Simulation summary

compound  space group  theory  electron effective mass [electron masses]
VRb3O8  I-42m  DFT-r2SCAN  3.95